Simulation summary

ωB97M-V//r2SCAN+rVV10 run on SiCl4 adsorbed on α-cristobalite SiO2(101) with 4.9 NH2 per nm², coverage 0.61 per nm², intact (remark: not checked against measurements; the surface is metastable, as it has a lower form) finished: adsorption energy (negative if bound) = -0.54 eV
rev-vdW-DF2 run on HF adsorbed on Ru(0001) precovered with 5.9 N per nm², 1.02 nm² cell (remark: this method missed its lab check on clean surfaces) finished: adsorption energy (negative if bound) = -0.37 eV, change in adsorption energy from the clean surface (positive if weaker) = -0.16 eV
RPBE-D3//r2SCAN+rVV10 run on H2S adsorbed on fluorinated monoclinic HfO2(-111), with 18.3 F per nm², coverage 0.76 per nm², intact (remark: not checked against measurements; the surface is metastable, as it has a lower form; a bond of the surface opens) finished: adsorption energy (negative if bound) = -0.38 eV
ωB97M-V//r2SCAN+rVV10 run on SiHCl3 adsorbed on bare amorphous InGaZnO4, coverage 0.86 per nm², intact (remark: not checked against measurements; partly dissociated, with a bond stretched by over 18%; one small patch, and a learned potential made the glass; at best metastable, as a reacted form is lower in r2SCAN+rVV10) finished: adsorption energy (negative if bound) = -1.40 eV
rev-vdW-DF2 run on isobutene adsorbed on bare Cu(111), undissociated, 1.14 molecules/nm² (remark: the same calculation in r2SCAN+rVV10 missed its lab check) finished: adsorption energy (negative if bound) = -0.52 eV
HSE06-D3//r2SCAN+rVV10 run on SOCl2 on OH/H-terminated Si(100)-(2×1), one of each per dimer, with the OH groups all on one side of the dimer row, undissociated, 0.85 molecules/nm² (remark: not checked against measurements; at best metastable, as a reacted form is lower in r2SCAN+rVV10) finished: adsorption energy (negative if bound) = -0.59 eV
RPBE-D3//r2SCAN+rVV10 run on hexafluorobutadiene adsorbed on bare monoclinic ZrO2(-111), undissociated, 0.75 molecules/nm² (remark: not checked against measurements; at best metastable, as a reacted form is lower in r2SCAN+rVV10) finished: adsorption energy (negative if bound) = -0.88 eV
ωB97M-V//r2SCAN+rVV10 run on atom of fluorine adsorbed on OH- and H-functionalized Ge(100)-2×1 (one of each on every dimer, OH groups aligned on the same side of the row), adsorbate surface density 0.78 × 10¹⁸ m⁻² (remark: not checked against measurements; a bond of the surface opens) finished: adsorption energy (negative if bound) = -3.30 eV, adsorption energy (against half a free F2 molecule) = -2.49 eV
r2SCAN+rVV10 run on atomic Cl/GaSb(110), clean surface, adsorbate surface density 0.63 × 10¹⁸ m⁻² (remark: this method missed its lab check; a self-trapped state could be lower; the gap nearly closes, so it's sensitive to the cell and method) finished: adsorption energy (negative if bound) = -3.00 eV, adsorption energy (against half a free Cl2 molecule) = -1.70 eV
RPBE-D3//r2SCAN+rVV10 run on HfI4 on unpassivated Cu2O(111), undissociated, 0.81 molecules/nm² (remark: not checked against measurements; partly dissociated, with a bond stretched by over 18%; the surface is metastable, as it has a lower form; at best metastable, as a reacted form is lower in r2SCAN+rVV10; a bond of the surface opens) finished: adsorption energy (negative if bound) = -4.88 eV
ωB97M-V//r2SCAN+rVV10 run on CoCp(CO)2 adsorbed on bare AlN(10-10), undissociated, 1.08 molecules/nm² (remark: not checked against measurements) finished: adsorption energy (negative if bound) = -3.46 eV
r2SCAN+rVV10 run on HCOOH/diamond(100)-(2×1) with one H on every dimer atom, undissociated, 0.99 molecules/nm² (remark: not checked against measurements) finished: adsorption energy (negative if bound) = -0.27 eV